Formula & Symmetry & Case & Method & Remark & Result \\
\hline
Nb$_2$WMoSe$_8$ & Pmm2, no. 25 & +1% biaxial (010) strain at constant perpendicular cell length & rev-vdW-DF2 & - & DOS within ~0.4 eV of E$_F$ 0.564 states/eV per atom; E$_{strained}$ − E$_{unstrained}$ 2.656 meV/atom; direction-averaged in-plane stress σ$_{ip}$ (positive for tension) 1.929 GPa \\
CuCrTiS4 & Imma & +1% biaxial strain in the (100) plane & GGA-PBEsol & - & DOS within ~0.4 eV of E$_F$ 0.318 states/eV per atom; spin polarisation near the Fermi level 31.09 %; largest single-site spin moment (m$_{max}$) 2.684 μ_B; E$_{strained}$ − E$_{unstrained}$ 1.596 meV/atom; direction-averaged in-plane stress σ$_{ip}$ (positive for tension) 1.692 GPa \\
W2NbTiS4Se4 & P-6m2 & - & r2SCAN+rVV10 & - & DOS within ~0.4 eV of E$_F$ 0.414 states/eV per atom \\
Zr$_5$HfN$_6$ & Pmmm, no. 47 & - & r2SCAN meta-GGA & - & DOS within ~0.4 eV of E$_F$ 0.300 states/eV per atom \\
CdS & P$\bar{6}$m2, no. 187 & - & optB88-vdW & doubtful & DOS within ~0.4 eV of E$_F$ 0.199 states/eV per atom \\
Mn$_2$PdZn & P4/mmm, no. 123 & - & r2SCAN meta-GGA & - & DOS within ~0.4 eV of E$_F$ 0.475 states/eV per atom; largest single-site spin moment (m$_{max}$) 4.150 μ_B \\
MnFe2Co2Ni7 & Pmmm & - & GGA-PBEsol & - & DOS within ~0.4 eV of E$_F$ 0.882 states/eV per atom; spin polarisation near the Fermi level -39.54 %; largest single-site spin moment (m$_{max}$) 3.089 μ_B \\
Ta$_3$Nb$_3$C$_2$N$_4$ & Pm, no. 6 & - & GGA-PBEsol & - & DOS within ~0.4 eV of E$_F$ 0.245 states/eV per atom \\
Sn2Ge3Si7 & P3m1 & - & rSCAN & - & DOS within ~0.4 eV of E$_F$ 0.094 states/eV per atom \\
Mo3AlC2 & P63/mmc & - & DFT-LDA & - & DOS within ~0.4 eV of E$_F$ 0.719 states/eV per atom \\
ordered In$_{0.5}$Ga$_{0.5}$S & I4/mcm, no. 140 & relaxed from P4/ncc & DFT-LDA & doubtful & DOS within ~0.4 eV of E$_F$ 0.094 states/eV per atom \\
Sn$_6$C$_5$Ge & P3m1, no. 156 & - & revPBE & - & DOS within ~0.4 eV of E$_F$ 0.177 states/eV per atom \\